First-principles data

The (10-10) surface of Ni3In [P63/mmc] (ending in In over Ni) was studied in r2SCAN, where its magnetization integrated within the sphere around each topmost Ni atom equals 0.69 μB. Interstitial Au in Au2(Se2O5)(SeO3)2 [C2/c, monoclinic] was studied in r2SCAN with HSE06 band edges (remark: further charges may be stable), where its unpaired electron number in the q = +3 state equals 0.00, its unpaired electron number in the q = +2 state equals 1 and its unpaired electron number in the q = +1 state equals 0.00. Within HSE06, a Cl-on-O substitution in NaI3O8 [P-4, tetragonal] (site 4h at 0.27 0.43 0.79) is found to have a (+1/-1) defect level above the top of the valence band of 2.69 eV and a (+1/-1) defect level below the bottom of the conduction band of 1.96 eV. An As-on-Ge substitution neighboring H in an interstitial position in rutile germania was studied in HSE06, where its E_b (energy released on pairing) for As_Ge⁺¹ + H_i⁺¹ ⇌ (As_Ge–H_i)⁺² equals -0.37 eV and its E_b (energy released on pairing) for As_Ge⁻¹ + H_i⁺¹ ⇌ (As_Ge–H_i)⁰ equals 0.86 eV. the YPt2B (10-10) surface [P6222, hexagonal] (a half layer of Pt termination above YB and, on the other side, a half layer of Pt termination above Pt) was studied in r2SCAN, where its average surface energy equals 1.83 J m-2 and its mean surface stress (f_xx + f_yy)/2 (tension positive) equals 1.7 N/m. Within r2SCAN, the Mg3ZnO4 (01-12) surface [R-3m, rhombohedral] (a half layer of O termination above a half layer of Mg, a half layer of O and MgZn) is found to have a surface energy γ of 1.92 J m-2. Within r2SCAN+U, Sr2FeReO6 (SFRO) [C2/m, monoclinic] is found to have a total DOS at the Fermi energy calculated with SOC of 0.21 per eV per atom. the Sr2CaWO6 (10-1) surface [P21/c, monoclinic] (O termination above O and O) was studied in r2SCAN, where its outward shift δz of outer O atoms with respect to mid-slab equals -0.32 Å.